Al2 S3 (space group I41md), Vac_S^0 defect (2-fold site), supercell of 40 atoms, under sulfur-rich conditions | PET-OMat-S (machine-learned potential) | defect formation energy 3.11 eV
F1 N1 Pd1 (space group P-1), Vac_Pd^0 defect, pure-element reservoirs, 36-atom supercell | r2SCAN (remark: doubtful: it relaxed to a cell whose proportions differ from the given one's by over 8%) | defect formation energy 0.83 eV
Mg6 O8 V1 Zn1 (space group P4/mmm), Va_Mg^0 defect (site 3 of 3), pure-element reservoirs, 32-atom supercell | HSE06 | defect formation energy 3.00 eV
C8 Nb3 Ta1 Ti4 (space group C2/m), Ta_Ti^0 defect (site 1 of 2), pure-element reservoirs, 48-atom supercell | PBEsol | defect formation energy 0.43 eV
Ga1 Ir6 Ru1 (space group P4/mmm), Vac_Ru^0 defect, pure-element reservoirs, 32-atom supercell | MACE-MPA-0 (machine-learned potential) | defect formation energy 2.12 eV
Mg1 O8 Sn3 Zn1 (space group Cm), Vac_O^0 defect (site 1 of 6), pure-element reservoirs, 26-atom supercell | PBEsol | defect formation energy 3.93 eV
La2 Rh9 Sr1 (space group R-3m), Vac_Rh^0 defect (site 1 of 3), pure-element reservoirs, 36-atom supercell | HSE06 (remark: doubtful: it includes the strain energy of another functional's geometry) | defect formation energy 1.83 eV
Ga8 S1 Se6 Te1 (space group P3m1), Vac_Ga^0 defect (site 6 of 8), pure-element reservoirs, 48-atom supercell | r2SCAN+D3(BJ) | defect formation energy 1.52 eV